Se-site Br (BrSe) (site 2 of 3) in Pt5Se6Te4 (P-1) (1 in 12) was studied in rVV10, where its electronic DOS in a window of about ±0.4 eV centered on the Fermi energy equals 0.391 states/eV per atom.